r2SCAN meta-GGA predicts that Hf<sub>2</sub>TiPt<sub>4</sub>Sb<sub>4</sub> [I-42m] has a NLO coefficient d<sub>powder</sub> of 123 pm/V, a maximum SHG coefficient d for parallel pump and harmonic polarizations of 168 pm/V and a Miller's ratio of 0.034 pm/V.
r2SCAN meta-GGA predicts that Ba5Si2N6 [P212121] has a NLO coefficient d<sub>powder</sub> of 5.68 pm/V, a maximum SHG coefficient d for parallel pump and harmonic polarizations of 7.76 pm/V and a Miller's ratio of 0.047 pm/V.
r2SCAN meta-GGA gives Sr<sub>2</sub>GaSbS<sub>5</sub> [Cmc2<sub>1</sub>] a NLO coefficient d<sub>powder</sub> of 7.19 pm/V, a maximum SHG coefficient d for parallel pump and harmonic polarizations of 9.90 pm/V and a Miller's ratio of 0.047 pm/V.
r2SCAN meta-GGA gives TiSnO<sub>4</sub> [I-4m2] a NLO coefficient d<sub>powder</sub> of 7.68 pm/V, a maximum SHG coefficient d for parallel pump and harmonic polarizations of 10.5 pm/V and a Miller's ratio of 0.136 pm/V.